| compound | space group | case | method | remark | harmonic mean of the directional hole effective masses [m₀] |
|---|---|---|---|---|---|
| GeSi$_{5}$C$_{6}$ | P3m1 | - | GGA-PBE | - | 0.595 |
| Cu3TeS3Cl | R3m | -2.4% biaxial strain in the (10-10) plane, other dimensions held | GGA-PBE | doubtful | 0.719 |